Compound	Symmetry	Theory	Result
In4 Li1 Mn1 Se8	R3m, No. 160	r2SCAN+rVV10	plasma frequency 1.08 eV; rms electron group velocity at E_F 2.22 ×10⁵ m/s; λ × ρ_0 107 ×10⁻¹⁶ Ω m²; smallest intraband plasma frequency 0.99 eV; Drude plasma energy (maximum over directions) 1.24 eV; best-axis ρλ 85.8 ×10⁻¹⁶ Ω m²
Cu1 Ir5 Ti6	Cmmm, No. 65	r2SCAN meta-GGA	plasma frequency 4.14 eV; rms electron group velocity at E_F 3.54 ×10⁵ m/s; λ × ρ_0 11.2 ×10⁻¹⁶ Ω m²; smallest intraband plasma frequency 3.64 eV; Drude plasma energy (maximum over directions) 4.96 eV; best-axis ρλ 8.45 ×10⁻¹⁶ Ω m²
KIn4	I4/mmm	r2SCAN meta-GGA	plasma frequency 4.56 eV; rms electron group velocity at E_F 9.78 ×10⁵ m/s; λ × ρ_0 24.2 ×10⁻¹⁶ Ω m²; smallest intraband plasma frequency 2.77 eV; Drude plasma energy (maximum over directions) 5.24 eV; best-axis ρλ 18.7 ×10⁻¹⁶ Ω m²
Zr3Co8Pt	R3m	r2SCAN meta-GGA	plasma frequency 2.25 eV; rms electron group velocity at E_F 1.95 ×10⁵ m/s; λ × ρ_0 23.6 ×10⁻¹⁶ Ω m²; smallest intraband plasma frequency 1.87 eV; Drude plasma energy (maximum over directions) 2.42 eV; best-axis ρλ 22.5 ×10⁻¹⁶ Ω m²
Nb1 Ru1 Ti1	Cmcm, No. 63	r2SCAN meta-GGA	plasma frequency 4.89 eV; rms electron group velocity at E_F 6.02 ×10⁵ m/s; λ × ρ_0 12.9 ×10⁻¹⁶ Ω m²; smallest intraband plasma frequency 3.37 eV; Drude plasma energy (maximum over directions) 5.58 eV; best-axis ρλ 10.2 ×10⁻¹⁶ Ω m²
F6 Hg1 K2 Yb1	C2, No. 5	r2SCAN meta-GGA	plasma frequency 0.24 eV; rms electron group velocity at E_F 0.71 ×10⁵ m/s; λ × ρ_0 741 ×10⁻¹⁶ Ω m²; smallest intraband plasma frequency 0.17 eV; Drude plasma energy (maximum over directions) 0.30 eV; best-axis ρλ 492 ×10⁻¹⁶ Ω m²
La4MgCo	C2/c	r2SCAN meta-GGA	plasma frequency 2.10 eV; rms electron group velocity at E_F 2.34 ×10⁵ m/s; λ × ρ_0 28.2 ×10⁻¹⁶ Ω m²; smallest intraband plasma frequency 1.79 eV; Drude plasma energy (maximum over directions) 2.47 eV; best-axis ρλ 21.1 ×10⁻¹⁶ Ω m²
Co1 Ga1 Mg1 Rh1	F-43m, No. 216	r2SCAN meta-GGA	plasma frequency 4.68 eV; rms electron group velocity at E_F 6.61 ×10⁵ m/s; λ × ρ_0 15.0 ×10⁻¹⁶ Ω m²